Simulation summary

## CaZn₂Ti₂O₇ [Imm2]
r2SCAN meta-GGA results
remark: without LO-TO splitting
highest zone-center phonon frequency: 754 cm-1

## RbPrTe₄ [P4/nbm]
r²SCAN+rVV10 results
vibrational free energy (50 K): 15 meV/atom
vibrational free energy (100 K): 7 meV/atom
vibrational free energy (200 K): -26 meV/atom
vibrational free energy (298 K): -70 meV/atom
vibrational free energy (600 K): -251 meV/atom
vibrational free energy (1000 K): -550 meV/atom

## AgScSnS₄ [Imma], free carriers (electrons)
r²SCAN + SOC results
remark: The undoped crystal's own electrons and holes change the coefficient by 10 μV/K or more up to 10¹⁸ per cm³ at 600 K and up to 10¹⁹ at 900 K, and the second set's often at heavier doping and lower temperature too. Those values hang on the gap, and on giving electrons and holes the same relaxation time. r2SCAN usually makes a gap too narrow. HSE06 gives these bands a gap of 0.92 eV
highest power factor over relaxation time (with a coefficient of at least 100 microvolt per K, 300 K): 1.8 ×10¹⁰ W/(m K² s)
highest power factor over relaxation time (with a coefficient of at least 100 microvolt per K, 600 K): 4.9 ×10¹⁰ W/(m K² s)

## PbTe₂ [Pa-3]
r²SCAN and r²SCAN+rVV10 results
highest polar longitudinal frequency: 106 cm-1

## M-neodymium orthoniobate, evaluated at temperature T = 600 K
r2SCAN meta-GGA results
lattice thermal conductivity within one 100 nm grain (a): 2.0 W/(m K)
lattice thermal conductivity within one 100 nm grain (b): 1.7 W/(m K)
lattice thermal conductivity within one 100 nm grain (c): 2.1 W/(m K)

## CuS₂F [C222₁]
r²SCAN + SOC results
remark: The undoped crystal's own electrons and holes change the coefficient by 10 μV/K or more up to 10²¹ per cm³ at 300 K, up to 10²¹ at 600 K and up to 10²¹ at 900 K, and the second set's often at heavier doping and lower temperature too. Those values, of which some even have their sign reversed, hang on the overlap, and on giving electrons and holes the same relaxation time. r2SCAN can close a real gap. HSE06 gives these bands no gap
undoped Seebeck coefficient (c, 300 K): -16 μV/K
undoped Seebeck coefficient (c, 600 K): -31 μV/K
undoped Seebeck coefficient (c, 900 K): -44 μV/K

## lanthanum orthochromite [R-3c]
r²SCAN+U results
percent change of axes for 1 percent of volume (a): 0.32
percent change of axes for 1 percent of volume (c): 0.37

## 1T-platinum disulphide, free carriers (electrons)
r²SCAN + SOC results
remark: The undoped crystal's own electrons and holes change the coefficient by 10 μV/K or more up to 10¹⁹ per cm³ at 900 K, and the second set's often at heavier doping and lower temperature too. Those values hang on the gap, and on giving electrons and holes the same relaxation time. r2SCAN usually makes a gap too narrow. HSE06 gives these bands a gap of 1.30 eV
Seebeck coefficient at 900 K (doping 1e+18 per cm³): -284 μV/K
Seebeck coefficient at 900 K (doping 1e+19 per cm³): -532 μV/K
Seebeck coefficient at 900 K (doping 1e+20 per cm³): -383 μV/K
Seebeck coefficient at 900 K (doping 1e+21 per cm³): -201 μV/K

## chromium(III) nitride [P-6m2]
r2SCAN meta-GGA results
remark: has imaginary modes
most imaginary phonon frequency: -168 cm-1
highest phonon frequency: 639 cm-1

## ordered SiTe₀.₅Se₁.₅ [Cm]
r²SCAN+rVV10 results
highest phonon frequency: 497 cm-1
mean phonon frequency: 204 cm-1
Debye temperature of the mean phonon frequency: 391 K
widest phonon gap: 95 cm-1
zero point energy: 37.9 meV/atom
isochoric specific heat at 298 K: 0.318 J/(g K)

## Sr₃Se₂S [P-3m1]
r²SCAN+rVV10 results
isochoric specific heat at 298 K: 0.318 J/(g K)

## CuMgAs₂O₇ [P2₁/c]
r2SCAN meta-GGA results
mean on site force constant (Cu): 190 N/m
mean on site force constant (Mg): 143 N/m
mean on site force constant (As): 782 N/m
mean on site force constant (O): 286 N/m